Simulation summary

revPBE run on ReSTe (I-4m2), neutral sulfur vacancy (VS), supercell of 24 atoms (remark: doubtful) finished: net spin magnetic moment per cell = 0.312 μ_B, maximum atom-resolved spin moment = 0.225 μ_B
DFT (PBE) run on In2SbI, selenium substitutional on iodine (SeI) in a sheet, Se doping level: 25% (remark: doubtful: the moment doesn't fit the electron count, so bands are partly filled on this k-mesh) finished: net spin magnetic moment per cell = 0.548 μ_B, maximum atom-resolved spin moment = 0.117 μ_B
PET-OMat-S+D3(BJ) (machine-learned potential) run on sinoite (disilicon dinitride oxide), gallium substitutional on silicon (GaSi), 1 in every 12 substituted finished: ΔE_sub = 3.1 eV
revPBE run on ordered Zr0.5Ti0.5Pb (Pmma), tungsten substitutional on titanium (WTi), W doping level: 12.5% finished: average DOS within approximately ±0.4 eV of the Fermi level = 0.669 states/eV per atom
revPBE run on NaCl-type cadmium selenide (remark: doubtful) finished: average DOS within approximately ±0.4 eV of the Fermi level = 0.162 states/eV per atom
PET-MAD-S 1.6 (machine-learned potential) run on Zr3N2 (R-3c) finished: cell volume per atom = 14 Å³ per atom
r2SCAN meta-GGA run on Al3NPSb (Cm), (010) surface, 5.4 Å film finished: E_vac − E_CBM = 4.5 eV
DFT (PBE) run on Ga2NAs (R3m), (11-20) surface plane, film thickness 3.6 Å finished: E_vac − E_CBM = 3.4 eV
DFT-LDA run on Sc3Al (P63/mmc), (0001) surface plane, film thickness 9.9 Å finished: vacuum work function = 3.9 eV
DFT-LDA run on Cu3Ge (P-6m2) (remark: doubtful) finished: average DOS within approximately ±0.4 eV of the Fermi level = 0.272 states/eV per atom
r2SCAN meta-GGA run on NaLiNb2O6 (C2/c) finished: static k value = 14
SevenNet-l3i5 (machine-learned potential) run on rutile-type rhodium dioxide, (100) surface plane, film thickness 4.5 Å finished: specific surface energy = 1.3 J m-2
DFT (PBE) run on PbCdSeTe (R3m), gold substitutional on cadmium (AuCd), 14.3% Au doping, -0.5% biaxial strain in the (0001) plane finished: a = 4.331 Å, c-axis length = 21.46 Å, avg. dopant–NN distance (6 neighbors) = 2.930 Å, atomic volume change ΔΩ/Ω0 = -0.010 %
DFT (PBE) run on Bi2Te2S, neutral Te-on-Bi antisite in a sheet, 35-atom cell finished: calculated largest energy gap near the Fermi level = 0.804 eV, calculated HOMO-LUMO gap = 0.000 eV
r²SCAN+rVV10 run on rutile tin dioxide (P42/mnm), (001) surface plane, film thickness 6.5 Å (remark: doubtful: it includes the strain energy of another functional's geometry) finished: specific surface energy = 2.3 J m-2
DFT-LDA run on MoSi7C8 (R3m) (remark: doubtful: it includes the strain energy of another functional's geometry) finished: formation energy from the elements = -0.1 eV per atom